DFT results

When Sc on Ga's site next to interstitial N in wurtzite GaN (P63mc) (charge +2, spin 1/2, about Cs symmetry, nucleus: Ga with 4 N at 1.89 to 2.04 Å, 2.04 Å from the atom with the most spin, mean of 2 alike) is calculated with DD-PBE0 on HSE06 geometries, the ⁶⁹Ga quadrupolar coupling constant C_Q is 67.7 MHz and the site spin magnetisation (Voronoi-cell integration) is 0.034 electrons.